{"compound": "monolayer SnS₂ on monolayer H-MoTe₂ in antiparallel AbA BaC stacking", "system": "sites lettered from the bottom, anions in capitals, strained to a common lattice", "method": "r²SCAN+rVV10", "remark": "not checked against measurements", "interlayer spacing d (between the facing atomic planes) [Å]": 3.272, "potential step ΔV (upper minus lower vacuum) [mV]": -118.4, "in-plane rigid-layer mode frequency [cm^-1]": 18.0, "rigid-layer breathing mode frequency [cm^-1]": 29.1, "transferred electron density Δn (bottom layer → top layer) [×10¹² cm⁻²]": 4.97}
{"compound": "a bilayer of MoSSe (S-Mo-Se from the bottom) on MoSSe (Se-Mo-S from the bottom) in AbA BcB stacking", "system": "sites lettered from the bottom, anions in capitals", "method": "DFT (LDA)", "remark": "not checked against measurements", "interlayer spacing d (between the facing atomic planes) [Å]": 2.843, "potential step ΔV (upper minus lower vacuum) [mV]": -101.0, "in-plane rigid-layer mode frequency [cm^-1]": 23.2, "rigid-layer breathing mode frequency [cm^-1]": 34.9, "splitting between the two highest valence bands at K [meV]": 106, "difference in mean electrostatic potential at the atomic sites (upper layer minus lower) [mV]": -98.4}
{"compound": "R-stacked bilayer H-MoTe₂ in the AbA BcB configuration", "system": "under a vertical pressure of 0.5 GPa, sites lettered from the bottom, anions in capitals", "method": "optB86b-vdW", "remark": "not checked against measurements; sensitive to the choice of valence shells", "interlayer spacing d (between the facing atomic planes) [Å]": 3.366}
{"compound": "bilayer of WSSe (Se-W-S from the bottom) on MoSSe (S-Mo-Se from the bottom) in AbA BaB stacking", "system": "sites lettered from the bottom, anions in capitals, strained to a common lattice", "method": "r²SCAN+rVV10", "remark": "not checked against measurements", "interlayer spacing d (between the facing atomic planes) [Å]": 3.292, "potential step ΔV (upper minus lower vacuum) [mV]": 56.4, "in-plane rigid-layer mode frequency [cm^-1]": 17.6, "rigid-layer breathing mode frequency [cm^-1]": 29.9, "transferred electron density Δn (bottom layer → top layer) [×10¹² cm⁻²]": -0.93}